zinc-blende ZnS (F-43m), Br substituting for S, 12.5% Br / PBEsol / lattice constant a 5.437 Å / mean distance from the doped site to its 4 nearest neighbours 2.733 Å / change in volume per atom 4.655 %
FeCoB2 (Amm2), (010) surface, 4.3 Å film / PBE / mean distance to the nearest neighbour 1.930 Å / distance between the film's outermost nuclei 2.809 Å / shortest distance between two atoms 1.770 Å